Calculations on BaLa4Co5O15 (P-1, no. 2) with r²SCAN+U shifted to the HSE06 gap yield a refractive index at 589 nm for light polarized at 29° to a of 3.01, a refractive index n for 589 nm light polarised at 24° to the c axis of 3.14 and a RI at 589 nm (vibration direction 40° from b) of 3.66.

With r²SCAN shifted to the HSE06 gap, we obtain for ZrSnGe2O7 (C2, no. 5) a refractive index n for 589 nm light polarised almost normal to the a–b plane of 2.03, a refractive index at 589 nm for light polarized along b of 2.06 and a refractive index at 589 nm for light polarized at 3° to a of 2.10.

With r²SCAN shifted to the HSE06 gap, we obtain for RbBa3BiO6 (R-3c, no. 167) a no(589 nm) of 2.05 and an index of refraction along c at a wavelength of 589 nm of 2.02.

Calculations on lopezite (K2Cr2O7) with r²SCAN shifted to the HSE06 gap yield a refractive index n for 589 nm light polarised at 33° to the c axis of 1.91, a RI at 589 nm (vibration direction 45° from b) of 1.96 and a refractive index at 589 nm for light polarized at 54° to a of 2.00.

Calculations on Cs2C2 (P-62m, no. 189) with r²SCAN shifted to the HSE06 gap yield a no(589 nm) of 1.74 and an index of refraction along c at a wavelength of 589 nm of 1.87.

With r²SCAN shifted to the HSE06 gap, we obtain for Rb2TcCl2F4 (C2/m) a refractive index n for 589 nm light polarised at 25° to the c axis of 1.58, a refractive index at 589 nm for light polarized along b of 1.61 and a refractive index at 589 nm for light polarized at 22° to a of 1.76.

With r²SCAN+rVV10 shifted to the HSE06 gap, we obtain for C16H15NO2 (P-1, no. 2) a refractive index n for 589 nm light polarised at 25° to the c axis of 1.63, a refractive index at 589 nm nearly normal to the ac plane of 1.86 and a refractive index at 589 nm for light polarized at 15° to a of 1.94.

With r²SCAN+U shifted to the HSE06 gap, we obtain for FrMn4O8 (C2/m) a refractive index n for 589 nm light polarised almost normal to the a–b plane of 1.85, a refractive index at 589 nm for light polarized along b of 2.27 and a refractive index at 589 nm for light polarized at 3° to a of 2.47.